Calculated properties

* c-elemental silicon, N_Si-Ni_i pair, charge +1, atom: Si with 1 N at 1.93 Å, 3 Si at 2.36 to 2.45 Å and 1 Ni at 2.42 Å, 1.9 Å from the defect: HSE06 ΔSCF on r²SCAN geometries (remark: such values missed their lab check; one k-point can split like atoms by about 0.3 eV; the frozen core may make Si's shifts 10 to 20% too large) binding-energy shift of the Si 2p photoemission peak from its position in the defect-free material 1.37 eV
* model structure 2 for the SiO2-on-Si(001) system, Si atom (bonded to 1 H at 1.46 Å, 1 O at 1.66 Å and 2 Si at 2.37 to 2.38 Å; bonded to the added H; 2.6 Å into the Si from the interface) at a regular Si-Si bond with added H and NH2 (charge 0; 0.4 Å into the Si from the interface) in a stack: PBEsol ΔSCF on HSE06 geometries (remark: atoms' shifts narrowly missed their lab check; one small model of the interface; the frozen core made Si's shifts 12% too large in test molecules) EB(Si 2p, with defect) − EB(Si 2p, same atom without defect) -0.06 eV, initial-state part of the defect-induced Si 2p BE shift (same atom, with vs. without the defect) -0.35 eV, final-state component of the Si 2p CLS vs. the same atom in the defect-free cell 0.29 eV
* HfO2/SiO2 on a (001)-oriented silicon substrate, Si atom (bonded to 3 Si at 2.39 to 2.44 Å; 0.0 Å from the defect's centre; 0.2 Å into the Si from the Si/SiO2 interface at the channel's upper face) at a Si dangling bond (backed by three Si) (charge -1; 0.2 Å into the Si from the Si/SiO2 interface at the channel's upper face) in a stack: HSE06 ΔSCF (remark: atoms' shifts narrowly missed their lab check; one small model of the interface; the frozen core made Si's shifts 12% too large in test molecules) EB(Si 2p, with defect) − EB(Si 2p, same atom without defect) -1.50 eV
* nitrided SiO2/4H-SiC (polar faces), Si atom (bonded to 3 C at 2.00 to 2.02 Å; 0.0 Å from the defect's centre; 0.5 Å into the 4H-SiC from the interface at the Si face (0001) of 4H-SiC) at a Si dangling bond (backed by three C) (charge -1; 0.5 Å into the 4H-SiC from the interface at the Si face (0001) of 4H-SiC) in a stack: r²SCAN ΔSCF on HSE06 geometries (remark: atoms' shifts narrowly missed their lab check; one small model of the interface; the frozen core made Si's shifts 12% too large in test molecules) EB(Si 2p, with defect) − EB(Si 2p, same atom without defect) -2.11 eV